{"formula": "ordered Ba0.5Ca0.5Te2 (100)", "sg": "P4/nbm, #125", "case": "d_slab = 6.9 Å", "xc": "DFT (r2SCAN)", "surface energy [J/m²]": 0.39}
{"formula": "Pd5Ni2 (100)", "sg": "I4/mmm, #139", "case": "d_slab = 6.7 Å", "xc": "DFT (PBEsol)", "surface energy [J/m²]": 2.07}
{"formula": "La6Ag5Al (100)", "sg": "Cmmm, #65", "case": "d_slab = 7.9 Å", "xc": "BLYP", "remark": "doubtful: it includes the strain energy of another functional's geometry", "surface energy [J/m²]": 0.65}
{"formula": "BaGaAlTe4", "sg": "P4/nbm", "case": "(100) surface, 8.4 Å film", "xc": "PET-OMat-S (machine-learned potential)", "surface energy [J/m²]": 0.15}
{"formula": "ZrTiGeSi3 (100)", "sg": "C2, #5", "case": "d_slab = 6.5 Å", "xc": "WC", "remark": "doubtful: it includes the strain energy of another functional's geometry", "surface energy [J/m²]": 1.82}
{"formula": "Au5Cu (110)", "sg": "P4/mmm, #123", "case": "d_slab = 4.0 Å", "xc": "HISS", "remark": "doubtful: it includes the strain energy of another functional's geometry", "surface energy [J/m²]": 1.12}
{"formula": "IrPt (100)", "sg": "P4/nmm, #129", "case": "d_slab = 5.5 Å", "xc": "vdW-DF", "remark": "doubtful: it includes the strain energy of another functional's geometry", "surface energy [J/m²]": 2.09}
{"formula": "MgCd2Se3 (10-10)", "sg": "P-3m1, #164", "case": "d_slab = 3.4 Å", "xc": "PET-OMAD-S (machine-learned potential)", "surface energy [J/m²]": 0.46}
{"formula": "W2MoGe2Si4", "sg": "I4mm", "case": "(110) surface, 9.1 Å film", "xc": "hybrid DFT (HSE06)", "remark": "doubtful: it includes the strain energy of another functional's geometry", "surface energy [J/m²]": 2.37}
{"formula": "Ca2NiCuSn4", "sg": "Amm2", "case": "(010) surface, 8.7 Å film", "xc": "BEEF-vdW", "remark": "doubtful: it includes the strain energy of another functional's geometry", "surface energy [J/m²]": 0.65}
{"formula": "CoNi2Zn (11-20)", "sg": "R-3m, #166", "case": "d_slab = 3.8 Å", "xc": "DFT (r2SCAN)", "surface energy [J/m²]": 2.08}
{"formula": "LaNi2Ga (10-10)", "sg": "P63/mmc, #194", "case": "d_slab = 3.6 Å", "xc": "r2SCAN+rVV10", "remark": "doubtful: it includes the strain energy of another functional's geometry", "surface energy [J/m²]": 1.74}
{"formula": "ZrCoSi (100)", "sg": "P4/nmm, #129", "case": "d_slab = 5.6 Å", "xc": "DFT (LDA)", "remark": "doubtful: it includes the strain energy of another functional's geometry", "surface energy [J/m²]": 2.66}
{"formula": "Mg5In", "sg": "R32", "case": "(10-10) surface, 7.9 Å film", "xc": "hybrid DFT (HSE06)", "remark": "doubtful: it includes the strain energy of another functional's geometry", "surface energy [J/m²]": 0.71}
{"formula": "BaPd2SnSb (010)", "sg": "P21/m, #11", "case": "d_slab = 7.0 Å", "xc": "HISS", "remark": "doubtful: it includes the strain energy of another functional's geometry", "surface energy [J/m²]": 0.79}
{"formula": "double perovskite Sr2LuBiO6 (010)", "case": "d_slab = 8.9 Å", "xc": "MACE-MPA-0 (machine-learned potential)", "surface energy [J/m²]": 1.03}
{"formula": "RbAgInCl6 (100)", "sg": "C2, #5", "case": "d_slab = 13.8 Å", "xc": "hybrid DFT (HSE06)", "remark": "doubtful: it includes the strain energy of another functional's geometry", "surface energy [J/m²]": 0.05}
{"formula": "BaPdCuSi", "sg": "R3m", "case": "(11-20) surface, 8.4 Å film", "xc": "DFT (r2SCAN)", "surface energy [J/m²]": 0.90}
{"formula": "Pb4GeTe5 (11-20)", "sg": "R-3m, #166", "case": "d_slab = 8.9 Å", "xc": "DFT (PBEsol)", "surface energy [J/m²]": 0.31}
{"formula": "WPt5 (100)", "sg": "Cmmm, #65", "case": "d_slab = 5.8 Å", "xc": "DFT (r2SCAN)", "surface energy [J/m²]": 2.36}
{"formula": "KBiSe2 (11-20)", "sg": "R3m, #160", "case": "d_slab = 6.3 Å", "xc": "hybrid DFT (HSE06)", "surface energy [J/m²]": 0.41}
{"formula": "Sr2PdAg", "sg": "P4/mmm", "case": "(110) surface, 10.6 Å film", "xc": "DFT (r2SCAN)", "surface energy [J/m²]": 0.57}
{"formula": "W7Cr6 (10-11)", "sg": "R-3m, #166", "case": "d_slab = 12.4 Å", "xc": "BEEF-vdW", "remark": "doubtful: it includes the strain energy of another functional's geometry", "surface energy [J/m²]": 3.43}
{"formula": "LaPtAuAl2 (100)", "sg": "P4/nmm, #129", "case": "d_slab = 8.7 Å", "xc": "r2SCAN+SOC", "remark": "doubtful: it includes the strain energy of another functional's geometry", "surface energy [J/m²]": 1.29}